Simulation summary

1. CsGeI2Br (Fmmm): PET-OMat-S (machine-learned potential) highest phonon frequency at q = 0 for the cell used in the calculation 135.6 1/cm, ΔE relative to the Pmmm configuration 9.675 meV atom⁻¹
2. TlGaCu2S4 (I-4): GGA-PBE formation energy per atom -0.4 eV/atom
3. TiKOSe (Pmm2): r²SCAN (remark: doubtful: it includes the strain energy of another functional's geometry) formation energy per atom -1.8 eV/atom
4. Li3SbNi2O6 (C2/c): SCAN (remark: doubtful: it includes the strain energy of another functional's geometry) formation energy per atom -1.8 eV/atom
5. Sr3SiSe (P3m1): GGA-PBE (remark: without LO-TO splitting) highest phonon wavenumber at q = 0 (without LO–TO splitting) 250 1/cm
6. Al2Ga4P3Sb3 (P-4m2), uniaxial [110] strain of +2.4%: SevenNet-0 (machine-learned potential) average volume per atom 25 A^3/atom
7. monoclinic hafnium(IV) oxide, (001) in-plane biaxial strain of -0.75%: GGA-PBE (remark: doubtful) ΔE vs. the undeformed cell 1.783 meV atom⁻¹
8. Co2Cu2N (P4/mmm): PET-OMat-S (machine-learned potential) shear modulus (VRH average) 64.09 GPa, Hill-averaged Young's modulus 170.9 GPa, c11 291.2 GPa, c12 88.06 GPa, c13 123.8 GPa, c33 286.6 GPa
9. Mn2Co2N (Cmmm), +0.5% uniaxial strain along [100]: GGA-PBEsol electronic density of states near the Fermi level (within about 0.2 eV) 0.751 states/eV per atom, near-EF spin polarization 21.59 %, largest local magnetic moment (spin contribution) 2.529 Bohr magnetons, ΔE vs. the undeformed cell 0.144 meV atom⁻¹, uniaxial stress σ (positive in tension) 0.692 GPa
10. Fe3SSe2 (P4/nmm): rev-vdW-DF2 electronic density of states near the Fermi level (within about 0.4 eV) 0.719 states/eV per atom, near-EF spin polarization -2.59 %, largest local magnetic moment (spin contribution) 0.094 Bohr magnetons
11. 1T-HfS2 (P-3m1), +3% biaxial strain in the (0001) plane, other dimensions held: HSE06@PBE computed direct gap Eg,dir 2.819 eV
12. barium aluminum tantalate (P4/mmm), lattice parameters set to Sr2AlTaO6 values: HSE06@PBE computed VBM–CBM gap 2.7 eV